compound; system; functional; remark; result
nitrogen on the oxygen site near the interface of a-HfO2 on a-InGa3Zn2O8; site in the amorphous InGa3Zn2O8 film, 1.5 Å off interface 1, bonds to 2 gallium and 1 hafnium; HISS; "one site in one model; a metastable level in HSE06; the same calculation in HSE06 missed its lab check"; ε(0/-1) − E_VBM, a-InGa3Zn2O8 2.73 eV
an O vacancy with 2 N in place of 2 O beside it near the interface of amorphous Al2O3 on amorphous InGa3Zn2O8; 0.3 Å into the amorphous InGa3Zn2O8 from interface 1; HISS; "one site in one model; involves a charge at which two N have bonded as N2 or its anion; includes a wider rearrangement of the stack; the same calculation in HSE06 missed its lab check"; ε(+5/+3) − E_VBM, a-InGa3Zn2O8 2.53 eV